DFT results

PbCdSeTe(11-20) surface in No. 160, film thickness 6.4 Å by DFT (PBE) -> CBM depth below vacuum 3.27 eV
C40 TaSi2(0001) surface in No. 181, film thickness 6.6 Å by r²SCAN+rVV10 -> mean density of states in a window of roughly ±0.2 eV centred on EF 0.763 states/eV per atom